compound, symmetry, method, avg. distance from Ti to its 7 NNs [Å]
ordered Hf0.5Ti0.5O2, P2_1/m, PBEsol, 2.053
TiWO4, Pc, PBEsol, 2.051